First-principles data

optB88-vdW//rev-vdW-DF2 gives SiH₃CH₃* dissociation into CH₃* and SiH₃* on the Ni/Si-terminated NiSi(111) surface (remark: not checked against measurements) a ΔE of reaction with adsorbates at infinite separation of -1.20 eV.